Compound  Symmetry  Case  Functional  Result
Hg4Zn4SeSTe6  P1, No. 1  +3.6% biaxial strain in the (001) plane  r²SCAN  a-axis lattice constant 8.742 angstrom; unit-cell parameter b 8.748 angstrom; c lattice constant 8.630 angstrom; mass density 6.462 g/cm³; average distance from each atom to its closest neighbor 2.619 angstrom; shortest center-to-vertex distance in the Se coordination polyhedron 2.510 angstrom
KYIn2Cl6  R3, No. 146  -  HSE  a-axis lattice constant 7.781 angstrom; mass density 2.771 g/cm³; average distance from each atom to its closest neighbor 2.794 angstrom; shortest center-to-vertex distance in the Cl coordination polyhedron 2.626 angstrom; maximum first-shell Cl–neighbour separation r_max 2.665 angstrom
Sc2TiO  P6_3/mmc, No. 194  -1% biaxial strain in the (0001) plane  r²SCAN  a-axis lattice constant 3.098 angstrom; c lattice constant 15.20 angstrom; mass density 4.045 g/cm³; average distance from each atom to its closest neighbor 2.441 angstrom; shortest center-to-vertex distance in the O coordination polyhedron 2.247 angstrom; maximum first-shell O–neighbour separation r_max 2.247 angstrom
KOsOCl4  C2/m, No. 12  -  r2SCAN+D3(BJ)  a-axis lattice constant 12.13 angstrom; unit-cell parameter b 3.706 angstrom; c lattice constant 7.224 angstrom; mass density 4.170 g/cm³; average distance from each atom to its closest neighbor 2.316 angstrom; conventional unit cell angle β 108.3 °